HSE gives a neutral Sn vacancy in SnAl2O4 [Ama2] (42-atom cell, from the pure elements) a formation energy E_f of 4.65 eV.
PET-MAD-S 1.6+D3(BJ) (machine-learned potential) gives a neutral F interstitial in RbPb2Br5 [I4/mcm] (32-atom cell, from the pure elements) a formation energy E_f of -1.75 eV.
r²SCAN gives a neutral Ge monovacancy (V_{Ge}) (site 1 of 2) in orthorhombic La5Ge2Te [Fmmm] (32-atom cell) a mean radial shift ⟨Δr⟩ of the defect's first neighbours (negative if inward) of 0.017 Å and a largest displacement of a host atom of 0.107 Å.
r²SCAN predicts that orthorhombic TaNbW2Co6Ni6 [Imm2] has a mass per unit volume of 12.09 g cm⁻³, a ⟨dNN⟩ of 2.476 Å, a lattice parameter along the a axis of 5.110 Å, a cell parameter along the b axis of 8.242 Å, a unit cell dimension c of 8.790 Å and an average distance d_avg from Ta to the 12 nearest atoms of 2.556 Å.
vdW-DF3-opt1 gives a Sb-on-As substitution (Sb_{As}) in trigonal CaYNi2As2 [P-3m1] (25% Sb) a N(E) within ~0.4 eV of EF of 0.637 states/eV per atom.
r²SCAN predicts that Cu on a lattice site (Cu_{Al}) in hexagonal close-packed Al (1 in 36) has a lattice parameter along the a axis of 2.800 Å, a unit cell dimension c of 4.658 Å, an average bond length at the dopant site (12 nearest neighbors) of 2.784 Å and an atomic volume change ΔΩ/Ω0 of -1.028 %.
HSE gives the (010) surface of LuSeO3F [P21/m] (6.9 Å film) a calculated band gap of 5.83 eV.
r2SCAN+D3(BJ) predicts that a neutral Ta vacancy in TaWS4 [R3m] (24-atom cell, from the pure elements) has a formation energy E_f of 5.83 eV.
r²SCAN predicts that the (110) surface of Ru2Pt2NiAl5 [P4/mmm] (6.4 Å film) has a work function of 4.81 eV.
HSE gives Y substituting for La in LaPd7 [Fm-3m] (1 in 4) a N(E) within ~0.4 eV of EF of 0.697 states/eV per atom.
PBEsol+SOC gives Co substituting for Ni in BaNiO3 [P63mc] (1 in 6) a net magnetic moment of the simulation cell (spin only) of 0.994 μ_B, a largest single-site spin moment (m_max) of 0.604 μ_B and a max. abs. orbital moment on a single atom of 0.401 μ_B.
r2SCAN+rVV10 predicts that Ca3NiIn3Ge2 [P-62m] has a cell volume per atom of 22.0 Å3/atom.
mBJ gives cubic Ba2ZrMnO6 [Fm-3m] (remark: not the ground state) a largest single-site spin moment (m_max) of 2.545 μ_B.
GGA-PBEsol gives the (100) surface of CsGaBr4 [Pnma] (12.2 Å film) a surface energy γ of 0.06 J/m2.
r2SCAN+SOC predicts that Na substituting for Cu in L12 AuCu3 [Pm-3m] (1 in 24) has a N(E) within ~0.4 eV of EF of 0.281 states/eV per atom.
PBEsol+D3 gives a Hg-on-Zn substitution (Hg_{Zn}) in monoclinic Zn2Sn2As3Sb [C2] (1 in 8) (remark: doubtful: it includes the strain energy of another functional's geometry) a substitution energy E_sub of 0.15 eV.
HSE predicts that a Ge-on-Si substitution (Ge_{Si}) in tetragonal YCo2Si2 [I4/mmm] (25% Ge) has a N(E) within ~0.4 eV of EF of 0.239 states/eV per atom.
HSEsol predicts that hexagonal ZrNi2Sn(10-10) surface [P63/mmc] (11.0 Å film) has a calculated band gap of 0.00 eV. Experiment gives bulk ZrNi2Sn (Heusler, Fm-3m) a band gap of 0 eV (a metal, no gap).
r2SCAN+D3(BJ) predicts that tetragonal Au2AgAl(110) surface [P4/mmm] (4.4 Å film) has a N(E) within ~0.2 eV of EF of 0.474 states/eV per atom.
DFT-LDA gives a sheet of BiGaSnTe [R3m] (1 layer) (remark: doubtful) an electron affinity χ of 4.19 eV.
SCAN predicts that tetragonal Al2GeTe(110) surface [I-42d] (6.3 Å film) has an ionization energy of 5.05 eV.
r2SCAN+D3(BJ) predicts that monoclinic Mg2AlGaS5 [C2/m] has a cell volume per atom of 19.7 Å3/atom.
r²SCAN gives a neutral Cu monovacancy (V_{Cu}) (6-fold site) in rhombohedral Cu2ZnO4 [R3m] (28-atom cell) a mean radial shift ⟨Δr⟩ of the defect's first neighbours (negative if inward) of 0.152 Å and a largest displacement of a host atom of 0.261 Å.
r2SCAN+D3(BJ) predicts that Hf2VS3Se3 [P1] has a N(E) within ~0.4 eV of EF of 0.358 states/eV per atom, a spin polarization near the Fermi level of 70.14 % and a largest single-site spin moment (m_max) of 1.428 μ_B.